* a-SiO2 (4.1 OH/nm²), band of the Mo-Cl stretch of Cl bonded to Mo (one mode per cell) at the reacting site before the step O-H* + (O)2MoCl3* → (O)3MoCl2* + HCl (earlier: MoCl5 binds at O-H and loses Cl as HCl, then the grafted group loses Cl as HCl to another O-H), simulation cell of 1.5 nm²: rev-vdW-DF2 (remark: not checked against measurements; one small patch, and a learned potential made the glass; less sure, as it couples to atoms that were held) surface-normal component of the infrared intensity per cell 39 km/mol
* fully passivated Si(100)-2×1 with one NH2 on each dimer atom along one side of the row and one H on each along the other, band of the antisymmetric Hf-N stretch of N bonded to two C and Hf (mixed with the rock of CH3 bonded to C; rock of CH3 bonded to N; one mode per cell) at the reacting site after the step N-H* + Hf(NEtMe)4 → N-Hf(NEtMe)3* + HNEtMe, simulation cell of 1.2 nm²: PBEsol (remark: not checked against measurements; the product may have lower forms) surface-normal component of the infrared intensity per cell 4.6 km/mol